When a Si vacancy near the interface of nitrided SiO2 on the polar faces of 4H-SiC (1.3 Å into the 4H-SiC from interface 2, the C face, (000-1), of 4H-SiC against nitrided SiO2, at a site bonded to 2 C + 2 N) is calculated with HSE06 hybrid DFT (remark: one site in one model; the defect moves or rebonds away from this site; this method missed its lab check), the isotropic C-13 hyperfine coupling of the atom with the most spin (charge state +1) is 102.6 MHz.